Computed values

formula; system; theory; remark; result
amorphous SiO2 with 2.1 OSiMe3 and 2.1 OH per nm²; "O atom (in O4Ru; bonded to Ru; one of 2 alike) of reacted RuO4 (turned into CH3O4Ru (with CH3 from the slab, on Si)), surface concentration Γ = 0.69 nm⁻²"; r²SCAN ΔSCF on r²SCAN+rVV10 geometries; "its lab check passed, but had no case like this; one small patch, and a learned potential made the glass; the surface is metastable, as it has a lower form; other products may be lower"; "O 1s XPS binding energy referred to the vacuum level of the surface before adsorption and calibrated to a single measured peak 536.50 eV; O 1s binding energy shift relative to the substrate peak -1.08 eV; O 1s BE shift from the substrate line (initial-state part only) 0.70 eV; final-state (screening) contribution to the O 1s binding energy shift from the substrate line -1.78 eV"
hydroxylated monoclinic HfO2(-111), with 2.3 terminal OH and 2.3 bridging OH per nm²; "surface O atom (bonded to 2 Hf, and to C of the adsorbate; 0.6 Å below the adsorbate-free surface's top heavy atom) beside intact adsorbed CoCp(CO)2, coverage 0.76 per nm²"; HSE06 ΔSCF on r²SCAN+rVV10 geometries; "its lab check passed, but had no case like this; a bond of the surface opens; less sure, as electrons probably drifted into a level that the hole pulls down"; "O 1s XPS binding energy referred to the vacuum level of the surface before adsorption and calibrated to a single measured peak 536.66 eV; O 1s binding energy shift relative to the substrate peak 1.47 eV"